DFT results

formula	case	theory	remark	result
In vacancy near the interface of HfO2 on In-terminated InAs(001)	1.0 Å in from the HfO2-covered, cation-terminated bottom (001) surface of InAs, interface 2, site coordinated to 2 As and 2 O	HISS	one site in one model; the defect moves or rebonds away from this site; the same calculation in HSE06 missed its lab check	thermodynamic charge transition level ε(+3/+1) referenced to the InAs valence band maximum 0.50 eV
H interstitial near the interface between Al2O3 and In-terminated InAs(001)	7.1 Å into the InAs from interface 1, the upper cation-terminated (001) face of InAs against Al2O3, bonded to 1 As at charge +1, bonded to 1 In at charge -1	HISS	one site in one model; one charge is only metastable; the same calculation in HSE06 missed its lab check	thermodynamic charge transition level ε(+1/0) referenced to the InAs valence band maximum 1.57 eV